Relaxed structures from a DFT study of the reaction IrH(CO)4* → Ir(CO)4* + H* on Ir(111) precovered with 5.8 CO per nm²

They can include metastable forms and reference structures, such as a clean host or a free molecule. Learned potentials proposed many of the starting structures, and made any amorphous part.

A slab (C6Ir96O6), relaxed in rev-vdW-DF2 with the first 64 atoms held:
108
Lattice="10.9144 0 0 -5.4572 9.4522 0 0 0 30" pbc="T T F"
Ir 1.364 0.788 6
Ir 4.093 0.788 6
Ir 6.822 0.788 6
Ir 9.55 0.788 6
Ir 0 3.151 6
Ir 2.729 3.151 6
Ir 5.457 3.151 6
Ir 8.186 3.151 6
Ir -1.364 5.514 6
Ir 1.364 5.514 6
Ir 4.093 5.514 6
Ir 6.822 5.514 6
Ir -2.729 7.877 6
Ir 0 7.877 6
Ir 2.729 7.877 6
Ir 5.457 7.877 6
Ir 0 0 8.228
Ir 2.729 0 8.228
Ir 5.457 0 8.228
Ir 8.186 0 8.228
Ir -1.364 2.363 8.228
Ir 1.364 2.363 8.228
Ir 4.093 2.363 8.228
Ir 6.822 2.363 8.228
Ir -2.729 4.726 8.228
Ir 0 4.726 8.228
Ir 2.729 4.726 8.228
Ir 5.457 4.726 8.228
Ir -4.093 7.089 8.228
Ir -1.364 7.089 8.228
Ir 1.364 7.089 8.228
Ir 4.093 7.089 8.228
Ir 0 1.575 10.456
Ir 2.729 1.575 10.456
Ir 5.457 1.575 10.456
Ir 8.186 1.575 10.456
Ir -1.364 3.938 10.456
Ir 1.364 3.938 10.456
Ir 4.093 3.938 10.456
Ir 6.822 3.938 10.456
Ir -2.729 6.301 10.456
Ir 0 6.301 10.456
Ir 2.729 6.301 10.456
Ir 5.457 6.301 10.456
Ir -4.093 8.665 10.456
Ir -1.364 8.665 10.456
Ir 1.364 8.665 10.456
Ir 4.093 8.665 10.456
Ir 1.364 0.788 12.684
Ir 4.093 0.788 12.684
Ir 6.822 0.788 12.684
Ir 9.55 0.788 12.684
Ir 0 3.151 12.684
Ir 2.729 3.151 12.684
Ir 5.457 3.151 12.684
Ir 8.186 3.151 12.684
Ir -1.364 5.514 12.684
Ir 1.364 5.514 12.684
Ir 4.093 5.514 12.684
Ir 6.822 5.514 12.684
Ir -2.729 7.877 12.684
Ir 0 7.877 12.684
Ir 2.729 7.877 12.684
Ir 5.457 7.877 12.684
Ir -1.354 2.383 14.879
Ir 1.378 2.381 14.893
Ir 4.088 2.377 14.895
Ir 6.817 2.366 14.88
Ir -2.715 4.748 14.903
Ir 0.018 4.743 14.921
Ir 5.443 4.723 14.895
Ir -4.082 7.079 14.896
Ir 1.358 7.065 14.921
Ir 4.084 7.068 14.893
Ir -5.445 9.446 14.888
Ir -2.713 9.448 14.896
Ir -0.012 9.429 14.903
Ir 2.717 9.434 14.879
Ir 2.725 4.728 14.971
Ir -1.365 7.09 14.957
Ir 2.725 1.562 17.041
Ir 5.51 1.567 17.045
Ir 6.856 3.898 17.045
Ir 5.466 6.313 17.041
Ir -0.014 1.546 17.052
Ir 8.206 1.564 17.059
Ir -1.373 3.89 17.055
Ir -4.121 8.681 17.058
Ir 1.402 8.696 17.055
Ir 4.111 8.692 17.052
Ir 1.357 3.877 17.292
Ir 4.163 3.899 17.305
Ir -2.777 6.28 17.285
Ir 0.003 6.298 17.252
Ir 2.776 6.339 17.291
Ir -1.366 8.716 17.286
C 1.287 3.586 19.117
C 4.415 3.759 19.131
C -3.076 6.193 19.11
C -0.04 6.297 19.101
C 2.974 6.548 19.118
C -1.41 9.014 19.112
O -3.278 6.143 20.247
O 1.26 3.39 20.256
O 4.578 3.667 20.271
O -0.073 6.297 20.256
O 3.113 6.668 20.259
O -1.444 9.209 20.251
